Calculated properties

EuReH9 (space group #194) | HSE06 | calculated smallest valence-to-conduction band separation at the same k-point 2.45 eV | calculated electronic band gap Eg with SOC included 2.23 eV
Ag3PtBr8 (space group #21) | r2SCAN+rVV10 | ΔEf -0.36 eV per atom
Sb2Te (space group #63) | r2SCAN+rVV10 | CIELAB lightness 95 | colour parameter a* 0.00 | yellowness (b*) 1 | CIELAB chroma C* 1
Ba4CaSb3O12 (space group #229) | r²SCAN | O 2p orbital occupancy per atom 5.1 | barycentre of the filled part of the O 2p band referenced to the Fermi energy -5.06 eV
Sc3NiRh2Ga3 (space group #189) | r²SCAN | ΔEf -0.84 eV per atom
DyMg (space group Pm-3m) | r²SCAN | ħω_p (intraband, unscreened) 4.00 eV | lowest plasmon frequency 11.82 eV | LSPR quality factor −ε′/ε″ (λ = 633 nm) 0.10 | solar absorptance of an opaque sample 43 % | daylight transmission at 10 nm thickness 27 % | mean imaginary part of the interband dielectric function from 800 to 2500 nm 21
Hg2SeBrCl (space group #12) | HSE06 | calculated energy band gap 2.27 eV
CaMg2Zn6 (space group #191) | r²SCAN | real permittivity ε′ at 633 nm -25 | dielectric loss factor ε″ at 633 nm wavelength 19
BaSrMgTe3 (space group #62) | r2SCAN+rVV10 | hole effective mass along c 0.76 m0 | hole effective mass along a 0.98 m0 | hole effective mass along the b axis 1.6 m0
YMg2Ru (space group #63) | r²SCAN | ε″ (interband, 3 eV) 13 | ε″ (interband, 5 eV) 4.7
K3WCl2F6 (space group #164) | r2SCAN+U | total magnetic moment per atom 0.00 μ_B/atom
KTb(CO3)2 (space group #15) | r²SCAN | ΔEf -2.33 eV per atom
HfTi3In2C2 (space group #156) | r²SCAN | Hf 5d PDOS at EF (states/eV/Hf atom) 0.33 | Ti 3d PDOS at EF (states/eV/Ti atom) 0.49 | In 5s PDOS at EF (states/eV/In atom) 0.030 | In 5p PDOS at EF (states/eV/In atom) 0.099 | C 2p PDOS at EF (states/eV/C atom) 0.022
TaNi6Zn5 (space group #65) | r²SCAN | mean atoms-in-molecules (AIM) basin volume for Ta 13.0 Å3 | mean atoms-in-molecules (AIM) basin volume for Ni 12.4 Å3 | mean atoms-in-molecules (AIM) basin volume for Zn 11.4 Å3
Na2Au3TlAs2 (space group #166) | r²SCAN | Au 5d orbital occupancy per atom 9.7 | barycentre of the filled part of the Au 5d band referenced to the Fermi energy -4.28 eV | Tl 6s orbital occupancy per atom 1.9 | barycentre of the filled part of the Tl 6s band referenced to the Fermi energy -5.47 eV | Tl 6p orbital occupancy per atom 1.2 | barycentre of the filled part of the Tl 6p band referenced to the Fermi energy -2.97 eV
(NH4)3Zr2(SO4)F9·2H2O (space group #12) | r2SCAN+rVV10 | electric field gradient Vzz at Zr -4.77 ×10²¹ V/m² | η of the EFG at Zr 0.64 | magnitude of e²qQ/h at the Zr site 20.3 MHz | highest NQR transition frequency for Zr 5.70 MHz | electric field gradient Vzz at S 0.64 ×10²¹ V/m² | η of the EFG at S 0.63